Simulation summary

Formula & Space group & System & Functional & Defect relaxation volume in charge state +1 at E_F = E_VBM [Å^3] & Relaxation volume of the defect with charge +1, electron chemical potential at the CBM [Å^3] & Rate of change of the formation energy with equibiaxial tensile strain in (001), charge +1, Fermi level at the top of the valence band [meV/%] & dE_f/dε (uniaxial stress ∥ [110], tensile ε > 0, q = +1, E_F = E_VBM) [meV/%] \\
\hline
diamond cubic Si & Fd-3m & Al interstitial (Al_i), in its lowest form at each charge & r²SCAN & 11.9 & 9.1 & -91 & -43 \\